Computed values

NaLiCa₂In₂F₁₂ (P3, no. 143)
functional: GGA-PBEsol
formation energy from the elements: -3.06 eV/atom

YTe2 (P4/nmm), neutral Te vacancy (5-fold site), 24-atom cell, Y-rich
functional: HSE
remark: doubtful: it includes the strain energy of another functional's geometry
defect formation enthalpy ΔH_f: 1.45 eV

NpOS (P4/nmm, no. 129), neutral Np vacancy, 24-atom simulation cell
functional: GGA-PBEsol
total magnetic moment per cell: 17 μB
max. atomic spin moment m_s: 2.296 μB

shandite-type Ni₃In₂Se₂, Al replacing Ni, 1 out of 12
functional: MACE-MPA-0 (machine-learned potential)
substitutional energy: 0.20 eV

SrRhAs (P2₁3, no. 198), (001) face, 6.5 Å thick
functional: GGA-PBEsol
γ_surf: 1.08 J m⁻²

LiCl2 (P-1), (100) surface, 14.0 Å film
functional: BLYP+D3
conduction band minimum below the vacuum level: 4.06 eV

Na2PdH6 (Fm-3m), (111) surface, 4.2 Å film
functional: HSE
γ_surf: 0.17 J m⁻²

Nb₄W₃ (R3̄m, no. 166), (0001) face, 6.5 Å thick
functional: HSE
calculated E_g: 0.00 eV

CuSbSe (Pmn2₁, no. 31), (100) face, 7.7 Å thick
functional: vdW-DF-cx
workfunction: 4.58 eV

Si₃Ge₂Sn (I4̄m2, no. 119)
functional: HISS
calculated E_g: 0.96 eV

HfH₂Se₂ (C2/m, no. 12), (110) face, 13.2 Å thick
functional: DFT-LDA
remark: doubtful: it includes the strain energy of another functional's geometry
γ_surf: 0.42 J m⁻²

Hf2IrAl3 (R-3m)
functional: DFT-LDA
near-Fermi-level density of states (DOS, window half-width ≈ 0.4 eV): 0.664 states/eV per atom

Ti₃Al₂ (R3̄m, no. 166)
functional: r²SCAN
cell parameter a: 4.481 Å
c lattice constant: 14.24 Å

Th3N4 (R-3m), La substituting for Th (4-fold site), 1 in 21
functional: GGA-PBEsol
substitutional energy: 1.81 eV

NiCu₅Al₄ (Cm, no. 8)
functional: N12
near-Fermi-level density of states (DOS, window half-width ≈ 0.2 eV): 0.292 states/eV per atom

Zr₂TiGa₂ (C2/m, no. 12), Nb replacing Ti, 1 out of 7
functional: r²SCAN
cell parameter a: 6.986 Å
b-axis length: 8.377 Å
c lattice constant: 3.917 Å
average distance from the dopant site to its 4 nearest neighbors: 2.599 Å
per-atom volume change ΔV/V_0: 0.081 %

Y₂Zn₃Ge (Fmmm, no. 69), neutral Ne interstitial, pure-element reservoirs, 36-atom supercell
functional: optPBE-vdW
remark: doubtful: it includes the strain energy of another functional's geometry
defect formation enthalpy ΔH_f: 2.81 eV

La2Ni4GeSi3 (P-4m2), neutral La vacancy, 30-atom cell
functional: r²SCAN
mean outward relaxation of the nearest neighbours around the defect: -0.035 Å
largest displacement magnitude among host-lattice atoms: 0.130 Å

TiWN (I41md), S substituting for N, 1 in 10
functional: OFR2
remark: doubtful: it includes the strain energy of another functional's geometry
substitutional energy: 3.02 eV

Nb₂PtNi (P4/mmm, no. 123), neutral Pt vacancy, pure-element reservoirs, 32-atom supercell
functional: r²SCAN+rVV10
defect formation enthalpy ΔH_f: 3.93 eV

ScVF₆ (Fm3̄m, no. 225), neutral F vacancy, 32-atom simulation cell
functional: GGA-PBEsol
near-Fermi-level density of states (DOS, window half-width ≈ 0.4 eV): 0.454 states/eV per atom
spin polarization P close to the Fermi level: 100 %
total magnetic moment per cell: 9 μB
max. atomic spin moment m_s: 1.867 μB

CoPt₃ (R3̄m, no. 166), (112̄0) face, 8.2 Å thick
functional: SOGGA
near-Fermi-level density of states (DOS, window half-width ≈ 0.2 eV): 1.380 states/eV per atom
spin polarization P close to the Fermi level: -28.43 %
max. atomic spin moment m_s: 2.125 μB

CoOsF₆ (R3̄, no. 148), Cr replacing Co, 1 out of 4
functional: GGA-PBEsol
remark: doubtful: two programs disagree under PBEsol
substitutional energy: -1.95 eV

Y3Fe4Si4 (I-43m), neutral Y vacancy, 33-atom cell
functional: r²SCAN
mean outward relaxation of the nearest neighbours around the defect: -0.073 Å
largest displacement magnitude among host-lattice atoms: 0.131 Å